Simulation summary

Compound & Space group & System & Theory & Remark & Magnetic moment [μB/atom] & observed \\
\hline
Hf2VPd2 & I4/mmm & - & BLYP & - & 0.49 & - \\
Fe$_6$ZnSi & P4/mmm & - & LDA & doubtful: it relaxed to a cell whose proportions differ from the given one's by over 8% & 0.81 & - \\
FeMn4 & I4/m & at 8 GPa & HISS & - & 0.00 & - \\
BaMn$_2$NAs & I4mm & - & HSE06 & doubtful: it relaxed to a cell whose proportions differ from the given one's by over 8% & 2.00 & - \\
Ir$_2$Cu$_2$Ni & R-3m & using the Ir$_2$Cu$_2$Pd cell parameters & AM05 & - & 0.05 & - \\
rhombohedral LaFeO$_3$ & - & -2% axial strain in the [0001] direction & HSE06 & - & 1.00 & unstrained LaFeO3 (orthorhombic perovskite, Pnma): saturation moment per atom 0.0088 μB (single crystal, in a saturating field, weak ferromagnetic moment of canted antiferromagnet) \\
FePtNi & I4mm & (110) plane strained biaxially by +2.4% & HSE06 & doubtful: it relaxed to a cell whose proportions differ from the given one's by over 8% & 1.56 & - \\
DyY$_2$Si$_6$ & R-3m & - & PBEsol+SOC & - & 0.47 & - \\
FePd$_2$Cu & P4/mmm & -0.75% axial strain in the [001] direction & HSE06 & doubtful: the cells may be in different spin or electronic states, so their differences needn't come from the stated change & 0.98 & - \\
Hf2MnVPt4 & Cmmm & - & HSE06 & - & 0.92 & - \\
Na2AuCoO4 & Cm & +0.75% biaxial strain in the (100) plane & HSE06 & - & 0.00 & - \\
CuAu-I-type MnNi & - & - & r2SCAN & - & 2.40 & - \\
Mo$_3$Ge$_2$Sn & P3m1 & - & HSE06 & - & 0.37 & - \\
Nd$_3$SnN & Pm-3m & - & HISS & - & 2.00 & - \\
VRuIrGa & F-43m & at 4.5 GPa & r²SCAN+SOC & - & 0.25 & - \\
CdMnS$_2$ & Pmm2 & - & LDA & not the ground state & 1.25 & - \\